DFT results

Compound & Symmetry & System & Functional & Remark & Result \\
\hline
Pd4Si & - & (101) film, about 9 Å thick, with Ag for the outermost Pd & PBEsol & - & density of states within about 0.2 eV of the Fermi energy 0.378 states/eV per atom \\
Al₄As₄InSb & R3m & - & PET-OMAD-S+D3(BJ) (machine-learned potential) & - & softest optical mode frequency at q = 0 (negative if unstable) 34.55 cm-1 \\
Mo2Ni11PdZn2 & I4/mmm & - & BEEF-vdW & - & theoretical electronic band gap 0.00 eV \\
Mg₃SSnTe₃ & Cm & - & HSE06 & - & formation enthalpy -0.84 eV/atom \\
Zr3RhCu2Al3 & P31m & - & AM05 & - & density of states within about 0.4 eV of the Fermi energy 0.795 states/eV per atom \\
Sc4RhPd2Ga & R-3m & - & PBEsol & without LO-TO splitting & highest-frequency Γ mode without LO–TO splitting 246 cm-1 \\
CuRhScSi₂ & I4̄m2 & - & vdW-DF-C09 & - & density of states within about 0.4 eV of the Fermi energy 0.570 states/eV per atom \\
La₄Pd₂Sn₅(110) surface & C2/m & t_film = 4.3 Å & PBEsol & - & electron work function 3.61 eV \\
AlGa₅InSb₇ & Cm & - & HSE06 & - & theoretical widest DOS gap near the Fermi level EF 0.782 eV; theoretical energy separation between the highest filled and lowest empty states 0.782 eV \\
CeCrS₃(010) surface & Pnma & t_film = 5.6 Å & PBEsol & - & surface formation energy 0.99 J m-2 \\
AgGaMg₂Se₄ & I4̄2m & - & PBEsol & - & elastic constant C13 45.88 GPa; elastic constant C33 62.53 GPa; elastic constant C44 21.83 GPa; Poisson's ratio (Voigt–Reuss–Hill average) 0.361; vL (polycrystal) 4.085 km/s; aggregate shear-wave velocity VS 1.904 km/s \\
VW(100) surface & Cmmm & t_film = 4.6 Å & WC & - & electron work function 3.24 eV \\
Sc2TiMnSi2 & P-4m2 & Cu substituting for Mn, 1 in 4 & PBEsol & - & ΔE_sub 0.20 eV \\
Pt₄Si₄Ti₃ & Immm & - & r2SCAN & - & Debye temperature from elastic constants 382.8 K \\
ordered AlAs₀.₄Sb₀.₆ & Cm & Sn_Sb (site 2 of 2), on 1 of 9 sublattice sites & HSE06 & doubtful & theoretical widest DOS gap near the Fermi level EF 0.576 eV; total spin moment ms of the cell 0.500 μ_B; highest spin magnetic moment among all atomic sites 0.085 μ_B \\
InLa₄Te₃ & I4/mmm & - & r2SCAN & - & lattice parameter a 6.518 angstrom; cell parameter along the c axis 13.08 angstrom \\